2H-WSe2 (P63/mmc) with Mn on 4.17% of the W sites (6.7×10²⁰ cm⁻³), bulk layered crystal, periodic array of neutral dopants, at the undoped r2SCAN+rVV10 lattice, site symmetry mm2, no spin-orbit coupling; r²SCAN on r²SCAN+rVV10 geometries (remark: not checked against measurements; another form is close in energy, and other methods may prefer it; one dopant per cell can't show mixed charge states); host-band free-carrier density normalised to the dopant density 0.00
heavily doped InGaZnO<sub>4</sub> (R3m) in which 1.4×10²¹ vanadium atoms per cm³ replace 11.1% of the indium atoms, crystal with Ga and Zn in separate layers, periodic array of neutral dopants, at the undoped r2SCAN lattice, site symmetry m, no spin-orbit coupling; TASK on r²SCAN geometries (remark: not checked against measurements; another form is close in energy, and other methods may prefer it; the relaxation didn't fully converge; one dopant per cell can't show mixed charge states); host-band free-carrier density normalised to the dopant density 0.00
GaAs (F-43m) with F on 6.25% of the As sites (1.4×10²¹ cm⁻³), periodic array of neutral dopants, at the undoped r2SCAN lattice, site symmetry mm2, no spin-orbit coupling; TASK on r²SCAN geometries (remark: not checked against measurements; the host is distorted throughout the cell; one dopant per cell can't show mixed charge states); host-band free-carrier density normalised to the dopant density 0.00
selenium-doped 2H-MoS<sub>2</sub> (P63/mmc) at a doping level of 3.7×10²⁰ atoms/cm³ (1% S-site substitution), bulk layered crystal, periodic array of neutral dopants, at the undoped r2SCAN+rVV10 lattice, no spin-orbit coupling; TASK on r²SCAN+rVV10 geometries (remark: not checked against measurements); host-band free-carrier density normalised to the dopant density 0.00